According to WC, the (100) surface of LaAlO3 (I4/mcm) (10.8 Å film) (remark: doubtful: it includes the strain energy of another functional's geometry) has a surface energy per unit area of 1.61 J/m^2.

According to r²SCAN+D3(BJ), the (001) tetragonal AgMg$_{2}$ surface (I4/mmm) (5.0-Å-thick slab) (remark: doubtful: it includes the strain energy of another functional's geometry) has a surface energy per unit area of 0.99 J/m^2.

According to PET-OMat-S (machine-learned potential), the (110) orthorhombic Cu$_{3}$Ni surface (Pmmm) (6.1-Å-thick slab) has a surface energy per unit area of 1.60 J/m^2.

At the PBEsol level, the (001) surface of ZrSnO4 (I41/amd) (3.4 Å film) shows a surface energy per unit area of 1.44 J/m^2.

According to MACE-MPA-0 (machine-learned potential), the (110) tetragonal ordered Ta$_{0.5}$Nb$_{0.5}$C surface (P4/mmm) (4.4-Å-thick slab) has a surface energy per unit area of 1.86 J/m^2.

According to PBEsol, the (11$\bar{2}$0) rhombohedral Ti$_{4}$C$_{3}$N surface (R$\bar{3}$m) (4.5-Å-thick slab) has a surface energy per unit area of 3.88 J/m^2.

According to LDA, the (11$\bar{2}$0) rhombohedral InScY$_{2}$N$_{4}$ surface (R$\bar{3}$m) (8.3-Å-thick slab) has a surface energy per unit area of 2.43 J/m^2.

At the vdW-DF-cx level, the (001) α-molybdenum disilicide surface (I4/mmm) (11.7-Å-thick slab) (remark: doubtful: it includes the strain energy of another functional's geometry) shows a surface energy per unit area of 2.74 J/m^2.

At the PET-OMAD-S (machine-learned potential) level, the (10-10) surface of LaY (P63/mmc) (6.4 Å film) shows a surface energy per unit area of 0.60 J/m^2.

According to PBE, the (11$\bar{2}$0) hexagonal RuAg surface (P$\bar{6}$m2) (4.0-Å-thick slab) has a surface energy per unit area of 1.50 J/m^2.

At the PBEsol level, the (001) monoclinic NiPtV surface (C2/c) (6.4-Å-thick slab) shows a surface energy per unit area of 2.32 J/m^2.

At the LDA level, the (010) monoclinic NiPdGeSi surface (P2$_{1}$/m) (3.4-Å-thick slab) (remark: doubtful: it includes the strain energy of another functional's geometry) shows a surface energy per unit area of 1.58 J/m^2.

According to CHGNet 0.3.0 (machine-learned potential), the (010) surface of K2NaAlAs2 (Ibam) (15.1 Å film) has a surface energy per unit area of -0.02 J/m^2.

At the PBEsol level, the (11-20) surface of CdZnSe2 (R3m) (4.1 Å film) shows a surface energy per unit area of 0.28 J/m^2.

At the PBE level, the (100) orthorhombic Al$_{5}$Cu surface (Cmmm) (7.9-Å-thick slab) (remark: doubtful: it includes the strain energy of another functional's geometry) shows a surface energy per unit area of 0.97 J/m^2.

According to MACE-MPA-0+D3(BJ) (machine-learned potential), the (001) orthorhombic ordered Sc$_{0.6}$Al$_{0.4}$N surface (Immm) (7.6-Å-thick slab) has a surface energy per unit area of 3.16 J/m^2.

At the PBE+D3(BJ) level, the (11$\bar{2}$0) trigonal Zn$_{2}$CdS$_{2}$Se surface (P3m1) (3.9-Å-thick slab) (remark: doubtful: it includes the strain energy of another functional's geometry) shows a surface energy per unit area of 0.43 J/m^2.

According to PBEsol, the (101) tetragonal Sc$_{2}$Ba$_{3}$O$_{6}$ surface (I4/mmm) (4.0-Å-thick slab) has a surface energy per unit area of 0.71 J/m^2.

At the PBE+D3(BJ) level, the (0001) surface of corundum-type In2O3 (R-3c) (4.9 Å film) (remark: doubtful: it includes the strain energy of another functional's geometry) shows a surface energy per unit area of 1.39 J/m^2.

According to PET-OMat-S (machine-learned potential), the (110) β-PbLi surface (7.6-Å-thick slab) has a surface energy per unit area of 0.44 J/m^2.

According to PBE, the (001) surface of orthorhombic PtSi (Pnma) (8.9 Å film) has a surface energy per unit area of 1.54 J/m^2.

At the LDA level, the (010) monoclinic ZnCd$_{2}$S$_{2}$Se surface (Cm) (4.0-Å-thick slab) shows a surface energy per unit area of 0.44 J/m^2.

At the PET-OMat-S (machine-learned potential) level, the (100) tetragonal ordered Al$_{0.5}$Ga$_{0.5}$N surface (P$\bar{4}$m2) (7.9-Å-thick slab) shows a surface energy per unit area of 2.00 J/m^2.

According to PBE, the (100) orthorhombic Mo$_{2}$Nb surface (Fmmm) (4.8-Å-thick slab) has a surface energy per unit area of 3.05 J/m^2.